DFT results

Task: estimate the LAK on r²SCAN geometries result for an In atom (bonded to 5 O; 3.42 Å from the defect) at interstitial H (charge -1; as H on metal; nearest metals Zn at 1.7 Å, In at 1.9 Å, In at 2.3 Å, In at 3.1 Å and In at 3.4 Å) in amorphous In-Zn oxide (In:Zn = 5:1) (remark: such values missed their lab check, which had only other elements; a learned potential made the glass; usually not the lowest form at this charge).
Answer: ¹¹⁵In nuclear quadrupole coupling constant (C_Q) 132 MHz

Q: What does r2SCAN meta-GGA give for an In atom (bonded to 5 O at 2.03 to 2.26 Å) in amorphous 3:2:1 indium-gallium-zinc oxide (melt-quench model no. 4, without defects) (remark: such values missed their lab check, which had only other elements; a learned potential made the glass)?
A: The ¹¹⁵In nuclear quadrupole coupling constant (C_Q) is 209 MHz and the asymmetry ηQ of the quadrupole coupling tensor is 0.73.

Q: What does r2SCAN meta-GGA give for an In atom (with a share of the trapped electrons; neighbours O at 2.12, 2.19, 2.24 and 2.45 Å; nearest metal Zn at 2.67 Å; 4.18 Å from the defect) at interstitial H (charge -1; as a hydroxyl; nearest metals Ga at 2.3 Å, In at 2.8 Å, In at 2.8 Å, In at 2.9 Å and Ga at 2.9 Å) in amorphous 2:3:1 indium-gallium-zinc oxide (remark: such values missed their lab check, which had only other elements; a learned potential made the glass; metals trap two of the electrons, and in HSE06 such forms are almost never as stable as charge +1; includes a lasting rearrangement of the glass; the sign means little, as η is near 1)?
A: The ¹¹⁵In nuclear quadrupole coupling constant (C_Q) is 268 MHz and the asymmetry ηQ of the quadrupole coupling tensor is 0.96.

Task: estimate the LAK on r²SCAN geometries result for an In atom (neighbours O at 2.05, 2.13, 2.21 and 2.33 Å; H at 1.79 Å; nearest metal In at 3.14 Å; 1.79 Å from the defect) at interstitial H (charge -1; as H on metal; nearest metals In at 1.8 Å, Ga at 2.1 Å, In at 2.7 Å, In at 2.9 Å and In at 3.3 Å) in amorphous In-Ga-O with In:Ga = 3:1 (remark: such values missed their lab check, which had only other elements; a learned potential made the glass; usually not the lowest form at this charge; the sign means little, as η is near 1).
Answer: ¹¹⁵In nuclear quadrupole coupling constant (C_Q) 371 MHz and asymmetry ηQ of the quadrupole coupling tensor 0.96

Task: estimate the HSE06 on r²SCAN geometries result for an In atom (bonded to 5 O; 3.08 Å from the defect) at an O vacancy holding one H (charge -1; as H on metal; the missing O was bonded to 1 In and 2 Ga; nearest metals Ga at 1.7 Å, Ga at 2.1 Å, Ga at 2.5 Å, In at 3.2 Å and In at 3.4 Å) in amorphous 1:2:1 indium-gallium-zinc oxide (remark: such values missed their lab check, which had only other elements; a learned potential made the glass; metals trap two of the electrons, and in HSE06 such forms are almost never as stable as charge +1; includes a lasting rearrangement of the glass).
Answer: ¹¹⁵In nuclear quadrupole coupling constant (C_Q) -300 MHz

Q: What does r2SCAN meta-GGA give for an In atom (with a share of the trapped electrons; neighbours O at 2.13, 2.14, 2.19 and 2.33 Å; nearest metal In at 2.92 Å; 2.01 Å from the defect) at an O vacancy (charge 0; the missing O was bonded to 4 In; nearest metals In at 1.4 Å, In at 2.0 Å, In at 2.4 Å, In at 2.5 Å and Zn at 3.3 Å) in amorphous In-Zn-O with In:Zn = 1:1 (remark: such values missed their lab check, which had only other elements; a learned potential made the glass)?
A: The ¹¹⁵In nuclear quadrupole coupling constant (C_Q) is -201 MHz and the asymmetry ηQ of the quadrupole coupling tensor is 0.62.

Task: estimate the r2SCAN meta-GGA result for an In atom (bonded to 6 O; 2.79 Å from the defect) at interstitial H (charge +1; as a hydroxyl; nearest metals In at 2.6 Å, In at 2.7 Å, Ga at 2.7 Å, In at 2.8 Å and In at 3.0 Å) in amorphous 2:1:2 indium-gallium-zinc oxide (remark: such values missed their lab check, which had only other elements; a learned potential made the glass).
Answer: ¹¹⁵In nuclear quadrupole coupling constant (C_Q) -289 MHz and asymmetry ηQ of the quadrupole coupling tensor 0.39

Q: What does HSE06 on r²SCAN geometries give for an In atom (bonded to 6 O at 2.11 to 2.43 Å) in amorphous In-Ga oxide (In:Ga = 1:5) (defect-free, quenched sample 6) (remark: such values missed their lab check, which had only other elements; a learned potential made the glass)?
A: The ¹¹⁵In nuclear quadrupole coupling constant (C_Q) is -163 MHz.

Task: estimate the HSE06 on r²SCAN geometries result for an In atom (bonded to 6 O; 2.76 Å from the defect) at interstitial H (charge -1; as a hydroxyl; nearest metals Ga at 2.5 Å, Ga at 2.6 Å, In at 2.8 Å, Ga at 2.8 Å and Ga at 3.6 Å) in amorphous 1:4:1 indium-gallium-zinc oxide (remark: such values missed their lab check, which had only other elements; a learned potential made the glass; metals trap two of the electrons, and in HSE06 such forms are almost never as stable as charge +1; the sign means little, as η is near 1).
Answer: ¹¹⁵In nuclear quadrupole coupling constant (C_Q) -166 MHz

Task: estimate the HSE06 on r²SCAN geometries result for an In atom (bonded to 6 O; 2.68 Å from the defect) at interstitial H (charge +1; as a hydroxyl; nearest metals In at 2.5 Å, In at 2.6 Å, In at 2.6 Å, In at 2.7 Å and Ga at 2.8 Å) in amorphous In-Ga-Zn oxide (In:Ga:Zn = 4:1:1) (remark: such values missed their lab check, which had only other elements; a learned potential made the glass).
Answer: ¹¹⁵In nuclear quadrupole coupling constant (C_Q) -112 MHz

Task: estimate the r2SCAN meta-GGA result for an In atom (neighbours O at 2.05, 2.13, 2.22, 2.23, 2.28 and 2.44 Å; nearest metal In at 3.20 Å; 2.62 Å from the defect) at interstitial H (charge +1; as a hydroxyl; nearest metals Zn at 2.4 Å, In at 2.5 Å, Zn at 2.5 Å, In at 2.6 Å and Zn at 3.0 Å) in amorphous In-Zn-O with In:Zn = 1:3 (remark: such values missed their lab check, which had only other elements; a learned potential made the glass).
Answer: ¹¹⁵In nuclear quadrupole coupling constant (C_Q) 272 MHz and asymmetry ηQ of the quadrupole coupling tensor 0.69

Q: What does HSE06 on r²SCAN geometries give for an In atom (neighbours O at 2.08, 2.15, 2.16, 2.23 and 2.30 Å; H at 1.97 Å; nearest metal Ga at 3.06 Å; 1.97 Å from the defect) at an O vacancy holding one H (charge +1; as H on metal; the missing O was bonded to 3 In; nearest metals In at 2.0 Å, In at 2.1 Å, In at 2.3 Å, Zn at 2.8 Å and Ga at 3.3 Å) in amorphous 3:1:1 indium-gallium-zinc oxide (remark: such values missed their lab check, which had only other elements; a learned potential made the glass; includes a lasting rearrangement of the glass)?
A: The ¹¹⁵In nuclear quadrupole coupling constant (C_Q) is 134 MHz and the asymmetry ηQ of the quadrupole coupling tensor is 0.32.

Q: What does HSE06 on r²SCAN geometries give for an In atom (bonded to 6 O at 2.07 to 2.32 Å) in amorphous In-Ga-Zn oxide (In:Ga:Zn = 5:1:6) (defect-free, quenched sample 5) (remark: such values missed their lab check, which had only other elements; a learned potential made the glass)?
A: The ¹¹⁵In nuclear quadrupole coupling constant (C_Q) is 198 MHz.

Task: estimate the r2SCAN meta-GGA result for an In atom (bonded to 5 O; 3.47 Å from the defect) at an O vacancy (charge +2; the missing O was bonded to 1 In, 1 Ga and 1 Zn; nearest metals In at 2.3 Å, Zn at 2.7 Å, Zn at 2.7 Å, Ga at 3.2 Å and Ga at 3.4 Å) in amorphous 4:2:3 indium-gallium-zinc oxide (remark: such values missed their lab check, which had only other elements; a learned potential made the glass; includes a lasting rearrangement of the glass; the sign means little, as η is near 1).
Answer: ¹¹⁵In nuclear quadrupole coupling constant (C_Q) 194 MHz and asymmetry ηQ of the quadrupole coupling tensor 0.92

Task: estimate the HSE06 on r²SCAN geometries result for an In atom (bonded to 6 O; to 5 O without the defect; 2.55 Å from the defect) at interstitial H (charge -1; as a hydroxyl; nearest metals In at 2.5 Å, In at 2.7 Å, In at 2.8 Å, Ga at 2.8 Å and Ga at 2.9 Å) in amorphous 10:1:1 indium-gallium-zinc oxide (remark: such values missed their lab check, which had only other elements; a learned potential made the glass; it may ionize in a larger cell; metals trap two of the electrons, and in HSE06 such forms are almost never as stable as charge +1).
Answer: ¹¹⁵In nuclear quadrupole coupling constant (C_Q) -220 MHz

Task: estimate the HSE06 on r²SCAN geometries result for an In atom (bonded to 4 O; to 5 O without the defect; 2.38 Å from the defect) at an O vacancy (charge +2; the missing O was bonded to 3 In and 1 Ga; nearest metals In at 2.4 Å, In at 2.4 Å, Ga at 2.5 Å, In at 2.6 Å and Ga at 3.1 Å) in amorphous In-Ga-O with In:Ga = 1:1 (remark: such values missed their lab check, which had only other elements; a learned potential made the glass; includes a lasting rearrangement of the glass).
Answer: ¹¹⁵In nuclear quadrupole coupling constant (C_Q) 277 MHz

Task: estimate the HSE06 on r²SCAN geometries result for an In atom (bonded to 6 O at 2.12 to 2.36 Å) (the lower in coupling of 2 such) in amorphous In-Ga-O with In:Ga = 2:1 (melt-quench model no. 3, without defects) (remark: such values missed their lab check, which had only other elements; a learned potential made the glass; the sign means little, as η is near 1).
Answer: ¹¹⁵In nuclear quadrupole coupling constant (C_Q) -189 MHz

Task: estimate the LAK on r²SCAN geometries result for an In atom (bonded to 4 O; 3.60 Å from the defect) at an O vacancy (charge 0; the missing O was bonded to 4 In; nearest metals In at 1.9 Å, In at 2.0 Å, In at 2.4 Å, In at 2.5 Å and In at 3.6 Å) in amorphous-phase In₂O₃ (remark: such values missed their lab check, which had only other elements; a learned potential made the glass; it may ionize in a larger cell).
Answer: ¹¹⁵In nuclear quadrupole coupling constant (C_Q) 259 MHz

Task: estimate the HSE06 on r²SCAN geometries result for an In atom (bonded to 7 O; 3.45 Å from the defect) at an O vacancy holding two H (charge +2; as one H on metal and a hydroxyl; the missing O was bonded to 2 Ga; nearest metals Ga at 1.8 Å, Ga at 2.0 Å, Ga at 2.7 Å, In at 3.3 Å and In at 3.5 Å) in amorphous In-Ga-O with In:Ga = 1:2 (remark: such values missed their lab check, which had only other elements; a learned potential made the glass).
Answer: ¹¹⁵In nuclear quadrupole coupling constant (C_Q) -95 MHz

Q: What does HSE06 on r²SCAN geometries give for an In atom (bonded to 5 O; 3.50 Å from the defect) at an O vacancy (charge +2; the missing O was bonded to 2 In, 1 Ga and 1 Zn; nearest metals In at 2.0 Å, Ga at 2.1 Å, In at 2.6 Å, Zn at 2.8 Å and Zn at 3.2 Å) in amorphous 3:1:2 indium-gallium-zinc oxide (remark: such values missed their lab check, which had only other elements; a learned potential made the glass; includes a lasting rearrangement of the glass; the sign means little, as η is near 1)?
A: The ¹¹⁵In nuclear quadrupole coupling constant (C_Q) is -143 MHz.

Task: estimate the HSE06 on r²SCAN geometries result for an In atom (bonded to 5 O; 3.71 Å from the defect) at two interstitial H from a split H2 (charge 0; as one H on metal and a hydroxyl; the metals nearest to either H are Zn at 1.6 Å, Ga at 2.5 Å, Zn at 2.5 Å, Ga at 3.2 Å and In at 3.7 Å) in low-density amorphous InGaZnO₄ (4.75 g/cm³) (remark: such values missed their lab check, which had only other elements; a learned potential made the glass).
Answer: ¹¹⁵In nuclear quadrupole coupling constant (C_Q) 221 MHz

Q: What does LAK on r²SCAN geometries give for an In atom (neighbours O at 2.04, 2.05, 2.07 and 2.14 Å; nearest metal Zn at 3.03 Å; 2.16 Å from the defect) at an O vacancy (charge +2; the missing O was bonded to 1 In, 1 Ga and 1 Zn; nearest metals In at 2.2 Å, Ga at 2.3 Å, Zn at 2.4 Å, Zn at 3.2 Å and Zn at 3.3 Å) in amorphous 1:1:2 indium-gallium-zinc oxide (remark: such values missed their lab check, which had only other elements; a learned potential made the glass)?
A: The ¹¹⁵In nuclear quadrupole coupling constant (C_Q) is 342 MHz and the asymmetry ηQ of the quadrupole coupling tensor is 0.81.

Task: estimate the HSE06 on r²SCAN geometries result for an In atom (bonded to 6 O; 2.65 Å from the defect) at interstitial H (charge -1; as H on metal; nearest metals Zn at 1.7 Å, Ga at 1.8 Å, In at 2.6 Å, Ga at 3.0 Å and Zn at 3.0 Å) in amorphous 2:1:3 indium-gallium-zinc oxide (remark: such values missed their lab check, which had only other elements; a learned potential made the glass; usually not the lowest form at this charge).
Answer: ¹¹⁵In nuclear quadrupole coupling constant (C_Q) -229 MHz